First-principles data

Within r2SCAN+U shifted to the HSE06 gap, double perovskite MnCoY₂O₆ is found to have a zero-frequency electronic refractive index of 2.33, an ε_∞ of 5.41, a refractive index n (λ = 589 nm) of 2.50, a Δn (long-wavelength limit) of 0.052, an optical birefringence at 589 nm of 0.070 and a V_d of 7.8.

Mn₂CoS₄ [Fd3̄m, No. 227] was studied in r²SCAN, where its reflectance trough wavelength equals 650 nm and its R_min at the reflectivity dip equals 26 %.

Within r2SCAN+rVV10, AgBr₂Cl₆ [C2/c, No. 15] is found to have a silver 4d occupation number per atom of 9.5, an Ag 4d-band center vs. VBM (occupied states) of -3.39 eV, a bromine 4p occupation number per atom of 4.8, a Br 4p-band center vs. VBM (occupied states) of -2.35 eV, a chlorine 3p occupation number per atom of 5.2 and a Cl 3p-band center vs. VBM (occupied states) of -2.66 eV.

C₄H₁₀ClNO₃ [P2₁, No. 4] was studied in r2SCAN+rVV10 shifted to the HSE06 gap, where its direct absorption edge (α = 1 μm⁻¹) equals 6.94 eV, its computed optical absorption onset relative to E_g equals 0.13 eV, its direct absorption edge (α = 10 μm⁻¹) equals 7.29 eV, its α_direct at λ = 589 nm equals 0.00 per μm and its maximum theoretical PV efficiency for a 0.5-micrometer-thick absorber (direct absorption only) equals 0.0 %.